First-principles data

compound  space group  system  method  remark  result
TS1 for H₃PO₄-assisted Si–N hydrolysis of Si(NH₂)₂F-N(SiH₃)₂ (Si3N4 cluster model) in water  -  3 further explicit waters, etchant at 1 mol/L, associative path; at this point: Si-O forms  B3LYP-D4/C-PCM  -  silicon–nitrogen separation along the bond to the leaving group 1.695 Å; magnitude of the imaginary vibrational frequency 44 cm^-1; silicon–oxygen separation along the forming bond 3.214 Å; angle between the incoming and leaving groups at the reaction center 78 degrees
bare W(110) surface  -  reaction Hf(NMe2)4 → Hf(NMe2)3* + NMe2* (Hf(NMe2)4 = tetrakis(dimethylamido)hafnium) at a full inhibitor layer of methanesulfonic acid (bound by MeSO3H → CH3SO3* + ½ H2; 6.1 per nm²), less one molecule per cell,, 1.48 nm² surface unit cell, gas-phase pressure of 10 Pa  transition-state theory on r²SCAN+rVV10  not checked against measurements; a lower path may exist; from a constrained structure, not a true saddle; its electronic state is in doubt; the final products' energy is unknown; the inhibitors move aside, over an unknown barrier; with estimated vibrations  base-10 logarithm of the per-site net rate in s⁻¹ at 150 °C, assuming no competing reactions -39.0; base-10 logarithm of the per-site net rate in s⁻¹ at 250 °C, assuming no competing reactions -32.9; base-10 logarithm of the per-site net rate in s⁻¹ at 350 °C, assuming no competing reactions -28.7
cubic InP  F-43m  missing P atom (v_{P}), charge state +1  r2SCAN meta-GGA  such values missed their lab check, which had only other elements; one k-point can split like atoms by about 0.3 eV  phosphorus 2p initial-state chemical shift in binding energy, referenced to the perfect lattice and averaged over the 4 atoms in the higher-valued of 2 distinct sets lying 4.2 Å from the centre of the defect 0.41 eV
gaseous GaF3(thf)  -  name: trifluoro(tetrahydrofuran)gallium  PBE0-D3(BJ)//ωB97X-D3(BJ)  not checked against measurements  vertical ionization energy 11.42 eV; first adiabatic ionization energy (cation fragmented but still loosely held together) 10.09 eV; adiabatic electron affinity (anion is a weakly bound complex of fragments) 0.87 eV; vertical detachment energy (VDE) of the anion as a loosely bound fragment complex 3.62 eV
monoclinic (P21/c) ZrO2 with La on 6.25% of the cation sites and Ta on 6.25% of the cation sites  -  clamped to the polar phase's (001) plane at +2% biaxial strain, in its own lowest orientation, one quasi-random Zr28La2Ta2O64 cell  DFT-LDA  not checked against measurements  ⟨ε^S⟩, static relative permittivity 20.8; clamped out-of-plane static permittivity, with the long and twofold axes both in the film plane 24.0; mean high-frequency relative permittivity 5.30; lowest principal low-frequency permittivity at constant strain, electronic plus ionic 17.3; ε2^S (static, ε1^S ≤ ε2^S ≤ ε3^S, principal values) 21.1; highest principal static k value at fixed strain 24.2
Sr-doped polar orthorhombic ZrO₂ (Pca2₁) with Sr on 9.38% of cation sites and charge-compensating vacancies on 4.69% of O sites  -  no applied stress, random alloy modelled by one Zr₂₉Sr₃O₆₁ SQS, single-domain, axis convention: 1 the longest axis, 3 parallel to P on the fluorite-referenced branch  r²SCAN+rVV10  not checked against measurements  piezoelectric coefficient e33 -1.24 C m⁻²; piezoelectric coefficient e31 0.08 C m⁻²; piezoelectric coefficient e32 -1.08 C m⁻²; piezoelectric coefficient e15 0.30 C m⁻²; piezoelectric coefficient e24 0.75 C m⁻²
InGaZnO₄ (amorphous)  -  O atom (bonded to 3 In and 1 Zn at 1.94 to 2.25 Å), non-defective cell, melt-quench realization 3  LAK on r²SCAN geometries  such values missed their lab check; a learned potential made the glass  C_Q(¹⁷O) -1.56 MHz
a free-standing (110) film of 5 cation layers cut from polar orthorhombic (Pmn21) HfO2  -  indexed on a 3.4 × 5.1 × 3.8 Å cell, with 2 × (O replaced by NH) on each face per 47 Å² cell  r²SCAN+rVV10  not checked against measurements; sensitive to the arrangement of H; the k-mesh can miss a band edge  mean IE of the two faces 5.75 eV; depth of the conduction band minimum below the vacuum level, averaged over both faces 1.88 eV; calculated E_gap (counting any surface states) 3.86 eV
bare (100) face of TiN  -  reaction RuCp2 → C10H9Ru* + H* (by C-H scission, on the surface's metal atoms; RuCp2 = bis(cyclopentadienyl)ruthenium) at a full inhibitor layer of 3-hexyne (bound by hexyne → C6H9* + ½ H2; 2.8 per nm²), less one molecule per cell,, 1.78 nm² surface unit cell, gas-phase pressure of 10 Pa  transition-state theory on optB88-vdW//r²SCAN+rVV10  not checked against measurements; with estimated vibrations  Arrhenius activation energy of the surface reaction starting from the adsorbed state at 250 °C 1.57 eV; log10[k(250 °C)/s⁻¹] for the adsorbed precursor state reacting -2.3; decadic logarithm of the reverse reaction rate constant, k in s⁻¹, at 250 °C 5.9; log10 of the reaction probability at 250 °C -9.7
oxidative addition Ir(CH₂CHCH₂)(CO)₃(g) + HCl(g) → IrH(CH₂CHCH₂)Cl(CO)₃(g)  -  -  r²SCAN-D4//ωB97X-D3(BJ)  the same calculation in ωB97M-V missed its lab check on transition metals' reaction enthalpies; the path may end in a higher isomer of the product  enthalpy of reaction at 298 K -18.2 kJ mol⁻¹
bare RuAl(110)  -  surface Ru atom (bonded to 6 Al and 4 Ru, and to Cl of the adsorbate; level with the adsorbate-free surface's top heavy atom; one of 2 alike) beside reacted ClF3 (split into Cl (on Al and Ru), F (on Al and Ru) and 2 × F (on Al)), coverage 1.00 per nm²  r²SCAN ΔSCF on r²SCAN+rVV10 geometries  its lab check passed, but had no case like this; its calibration, in a metal, may not carry over; other products may be lower  EB(Ru 3d5/2) (EF = 0, calibrated to one experimental line) 278.54 eV
bare Mo(110)  -  N atom (bonded to O, and to 3 Mo of the surface) of intact adsorbed NO, coverage 0.89 per nm²  PBEsol ΔSCF on r²SCAN+rVV10 geometries  -  EB(N 1s) (EF = 0, calibrated to one experimental line) 398.34 eV
one V atom on free-standing monolayer 1H-WS2 with two neighbouring S vacancies in the upper face  -  where it lands from above  r²SCAN+rVV10  -  Bader charge of V 0.89 e; Hirshfeld magnetic moment of V 1.38 Bohr magnetons; total spin magnetic moment 1 Bohr magnetons; shortest vanadium–tungsten distance 2.53 Å; shortest vanadium–sulfur distance 2.69 Å
HF on the bare ruthenium (0001) surface  -  molecularly adsorbed at 0.99 per nm²  r²SCAN+rVV10  -  surface deformation energy 0.01 eV; adsorbate deformation energy 0.01 eV; ΔE_int of the deformed adsorbate and slab -0.34 eV; E_ads,nl (nonlocal dispersion part of the adsorption energy) -0.11 eV; ΔZPE_ads 0.03 eV; top harmonic vibrational wavenumber of the adsorbate 3669 cm^-1
NH3 adsorbed on hydroxylated MgO(111), with 13.1 bridging OH per nm²  -  molecularly adsorbed at 1.09 per nm²  HSE06-D3//r²SCAN+rVV10  not checked against measurements  adsorbate binding energy Eb (more negative = stronger binding) -0.29 eV
gaseous LaCl2(NEtMe)  -  name: dichloro(ethylmethylamido)lanthanum  ωB97X-D3(BJ)  -  ZPE 3.041 eV